| compound | theory | remark | thermodynamic threshold energy at 0 K [eV] |
|---|---|---|---|
| gas-phase dissociative ionization e⁻ + YEt2(NH2) → YEt2⁺ + NH2 + 2 e⁻ | ωB97M-V//ωB97X-D3(BJ) | not checked against measurements | 9.42 |
| Fe(OAc)₂⁺ + OAc + 2e⁻ channel in electron ionization of gas-phase Fe(OAc)₃ | B2GP-PLYP-D3(BJ)//ωB97X-D3(BJ) | not checked against measurements | 11.07 |
| gas-phase dissociative electron attachment e⁻ + Hf(OMe)4(SMe2) → Hf(OMe)3(SMe2)⁻ (as loosely held pieces) + OCH3 | PBE0-D3(BJ)//ωB97X-D3(BJ) | not checked against measurements | 4.69 |
| gas-phase dissociative ionization e⁻ + SbMe2(OSiMe3) → SbMe2 + OSiMe3⁺ (rearranged) + 2 e⁻ | B2GP-PLYP-D3(BJ)//ωB97X-D3(BJ) | not checked against measurements | 9.71 |